DFT (r2SCAN) predicts that Rb2Cd5As4 (Cmcm) has a volumetric mass density of 5.71 g/cm³, an energy relative to the most stable decomposition products of -8 meV per atom and an E_coh per atom of 2.08 eV per atom.

DFT (r2SCAN) gives L10 HgPd an elastic shear modulus of 36 GPa and a Young's modulus of 100 GPa.

DFT (r2SCAN) gives the point defect V_O (q = 0) in X2-scandium monosilicate a vacancy-induced Δμ_tot of 0.00 Bohr magnetons.

RPBE predicts that Zr5BN4 (I4/m) has a DFT (RPBE) adsorption energy for H* of -0.199 eV.

hybrid DFT (HSE06) predicts that tetragonal CuSmAsO (P4/nmm) (remark: 4f levels left out) has a calculated band gap E_g of 0.00 eV.

r²SCAN+rVV10 predicts that the (010) surface of Gd7Pt2Te2 (Imm2) has a surface energy per unit area of 0.95 J/m^2.

r²SCAN+rVV10 gives rhombohedral Al2Zn3Te6 (R3) a volume of 29.8 Å3/atom.

DFT (r2SCAN) gives a (101) slab of monoclinic ThRb4O4 (C2/m) a surface energy per unit area of 0.19 J/m^2.